First-principles data

When a freestanding (111)-oriented HfO2 thin film 10 cation layers thick, cut from the ferroelectric orthorhombic Pca2_1 phase (bulk polarization along c, pristine surfaces) is calculated with one-shot HSE06 on r2SCAN+rVV10 orbitals and geometries (remark: not checked against measurements), the energy of the crystal that it was cut from relative to the bulk monoclinic (P21/c) phase is 71.9 meV per cation.
We ran r2SCAN on r2SCAN+rVV10 geometries on a t-ZrO2 (110) slab in vacuum (P42/nmc, 2 cation layers) (bare slab, lateral cell dimensions optimized, areas based on the original cut, indices in the 3.6 × 3.6 × 5.2 Å basis) (remark: not checked against measurements) and found that its energy of the crystal that it was cut from relative to the bulk monoclinic (P21/c) phase is 79.8 meV per cation.
We ran PBEsol on r2SCAN+rVV10 geometries on a t-Hf0.5Zr0.5O2 (100) slab in vacuum (P42/nmc, 8 cation layers) (indices based on a 3.6 × 3.6 × 5.2 Å unit cell, alternating Hf/Zr layers, 3 extra O (peroxo) per 37 Å² on each side) (remark: not checked against measurements) and found that its energy of the crystal that it was cut from relative to the bulk monoclinic (P21/c) phase is 106.7 meV per cation.